Calculated properties

SnAl4SiS2 (No. 82) was studied in GGA-PBEsol, where its calculated band gap equals 0.68 eV.